Calculated properties

Crystal & System & Method & Remark & E_vac − EF [eV] \\
\hline
TaAl12 & (001) film, about 8 Å thick & hybrid DFT (HSE06) & doubtful: this k-mesh is coarse for a metal & 4.3 \\